Computed values

* Zr<sub>4</sub>CdGa (I422), -1% uniaxial deformation along [110]: HSE (remark: without LO-TO splitting) highest optical phonon frequency at Γ 263 1/cm
* HfSnO<sub>4</sub> (C2/m): rVV10 (remark: without LO-TO splitting) highest optical phonon frequency at Γ 588 1/cm
* MgHgTe2 (I-42d), at 1 GPa: r²SCAN (remark: without LO-TO splitting) highest optical phonon frequency at Γ 265 1/cm
* TaNb<sub>3</sub>Ni<sub>2</sub> (Fmm2), at the lattice parameters of TaW<sub>3</sub>Ni<sub>2</sub>: GGA-PBEsol (remark: without LO-TO splitting) highest optical phonon frequency at Γ 363 1/cm
* Nb<sub>3</sub>CuAu<sub>2</sub>Zn<sub>6</sub> (Cmmm): GGA-PBEsol (remark: without LO-TO splitting) highest optical phonon frequency at Γ 237 1/cm
* Ga<sub>2</sub>B<sub>2</sub>As<sub>2</sub>PSb (P2): r²SCAN (remark: without LO-TO splitting) highest optical phonon frequency at Γ 620 1/cm
* SrHg (Pm-3m): PET-OMAD-S (machine-learned potential) (remark: without LO-TO splitting) highest optical phonon frequency at Γ 90 1/cm
* CaTiF6 (Fm-3m): PET-MAD-S 1.6 (machine-learned potential) (remark: without LO-TO splitting) highest optical phonon frequency at Γ 640 1/cm
* ZnTa<sub>3</sub>B<sub>8</sub> (P6/mmm): HSE (remark: without LO-TO splitting) highest optical phonon frequency at Γ 841 1/cm
* CaCdAsH (P6<sub>3</sub>mc): r2SCAN+D3(BJ) (remark: without LO-TO splitting) highest optical phonon frequency at Γ 1382 1/cm
* L12 TaRh<sub>3</sub> (Pm-3m), -2.4% uniaxial deformation along [001]: LDA (remark: without LO-TO splitting) highest optical phonon frequency at Γ 240 1/cm
* WAl (Cmcm): GGA-PBEsol (remark: without LO-TO splitting) highest optical phonon frequency at Γ 415 1/cm
* NbWSiC3 (P3m1): r²SCAN (remark: without LO-TO splitting) highest optical phonon frequency at Γ 751 1/cm
* AlBP2 (P-4m2), at 4 GPa: PET-MAD-S 1.6 (machine-learned potential) (remark: without LO-TO splitting) highest optical phonon frequency at Γ 706 1/cm
* Ga<sub>3</sub>AlAs<sub>4</sub> (P3m1): r²SCAN (remark: without LO-TO splitting) highest optical phonon frequency at Γ 372 1/cm
* Co<sub>2</sub>AuSn<sub>2</sub> (P3m1), at 3 gigapascals: HSE (remark: doubtful; without LO-TO splitting) highest optical phonon frequency at Γ 224 1/cm
* NaAgCdSiTe4 (I-4), on the lattice of NaAgZnSiTe4: r²SCAN (remark: without LO-TO splitting) highest optical phonon frequency at Γ 367 1/cm
* Ta5NbC3 (P3m1): MACE-MPA-0 (machine-learned potential) (remark: without LO-TO splitting) highest optical phonon frequency at Γ 574 1/cm
* Ti<sub>2</sub>FeIr<sub>2</sub>PtAl<sub>2</sub> (P-4m2): MACE-MPA-0 (machine-learned potential) (remark: without LO-TO splitting) highest optical phonon frequency at Γ 315 1/cm
* Mg<sub>4</sub>NiRh (Cmmm), -1% (010) biaxial strain: HSE (remark: without LO-TO splitting) highest optical phonon frequency at Γ 321 1/cm
* BaSnN<sub>2</sub> (P4/nmm): SevenNet-0 (machine-learned potential) (remark: without LO-TO splitting) highest optical phonon frequency at Γ 541 1/cm
* NaBr<sub>3</sub> (sodium tribromide) (P-1): PET-OMAD-S (machine-learned potential) (remark: without LO-TO splitting) highest optical phonon frequency at Γ 194 1/cm
* MoNi (P4/mmm): r²SCAN (remark: without LO-TO splitting) highest optical phonon frequency at Γ 240 1/cm
* Y<sub>2</sub>TeSeH<sub>2</sub> (P-6m2): PET-OMat-S (machine-learned potential) (remark: without LO-TO splitting) highest optical phonon frequency at Γ 1026 1/cm